We ran TPSS on Ge3As4 in P-43m and found that its theoretical direct gap Eg,dir is 0.291 eV.
We ran r²SCAN on WC-type MoP (+2% biaxial strain in the (11-20) plane, other dimensions held) and found that its mean nearest-neighbor separation is 2.484 angstrom, its smallest first-neighbour distance of phosphorus is 2.484 angstrom and its distance from P to its farthest first-shell neighbor is 2.496 angstrom.
When O8PbSr6 in Fm-3m is calculated with r²SCAN, the reciprocal of the direction-averaged inverse hole effective mass is 4.221 m_e.
When Cl2Mg2S in R-3m is calculated with r2SCAN+D4, the me* is 0.53 m_e.
When CoFe2 in I4/mmm (at 4 GPa) is calculated with PBEsol+DMFT, the maximum dynamically screened moment of a d shell in the paramagnetic state is 2.067 Bohr magnetons and the max. instantaneous d moment is 2.494 Bohr magnetons.
We ran r²SCAN on PdSi in Cmcm and found that its formation enthalpy is -0.34 eV/atom. In the lab, PdSi (Pnma) shows a formation enthalpy of -54 kJ/mol.
We ran PET-OMAD-S (machine-learned potential) on CdS3Te2Zn4 in R3m (+1.5% biaxial strain in the (11-20) plane) and found that its E_strain is 3.360 meV per atom and its average of the two in-plane principal stresses (tension taken as positive) is 1.518 GPa.
We ran HSE on Fe2GaY2 in Immm (on the lattice of Y2Ru2Ga) and found that its theoretical bandgap energy is 0.00 eV.
We ran GGA-PBEsol on Cr5Pb in Cmmm (remark: doubtful) and found that its minimum optical phonon frequency ω_min at the Γ point (imaginary modes negative) is 71.73 cm^-1.
When MoN6W2 in C222 (at 0.5 GPa) is calculated with r²SCAN, the theoretical bandgap energy is 0.91 eV.
We ran AM05 on Ba5OSb2Se in P4/mmm and found that its elastic stiffness coefficient c13 is 19.21 GPa, its elastic stiffness coefficient c33 is 69.74 GPa, its elastic stiffness coefficient c44 is 17.44 GPa, its VRH Poisson's ratio is 0.254, its polycrystalline longitudinal elastic wave velocity vl is 3.560 km s⁻¹ and its transverse elastic wave velocity in the polycrystal is 2.044 km s⁻¹.
When NaAg3Li2Sb2 in P3m1 is calculated with HSE, the formation enthalpy is -0.33 eV/atom.